[HSE06@PBE] dithallium oxide (Tl2O), nanosheet, -1.5% biaxial strain in its plane: EA = 4.0 eV
[PBEsol] In2TeSe, nanosheet (remark: doubtful): EA = 4.2 eV
[rSCAN] indium(II) telluride (InTe), nanosheet: EA = 3.9 eV
[TPSS] aurous bromide (AuBr), nanosheet, +6% uniaxial strain in its plane, at right angles to a shortest lattice vector, other dimensions held: EA = 3.2 eV
[PBEsol] In4AlGaTe6, nanosheet (remark: doubtful): EA = 3.9 eV
[PBEsol] antimony(III) sulfide (Sb2S3), nanosheet, +1.2% uniaxial strain along a shortest lattice vector: EA = 5.3 eV
[LAK] BiSb3Te6, nanosheet, +1% biaxial strain in its plane: EA = 4.1 eV
[PBE] W2SSe3, sheet (remark: doubtful): EA = 3.3 eV
[HSE06@PBE] BiSb5Te9, nanosheet: EA = 4.2 eV
[LDA] AsP, nanosheet: EA = 4.0 eV
[r²SCAN] Ga2SeS, nanosheet (remark: doubtful): EA = 3.7 eV
[HSE06] elemental antimony (Sb), nanosheet (remark: doubtful: the k-points may have missed a band edge, or a crossing of bands): EA = 3.8 eV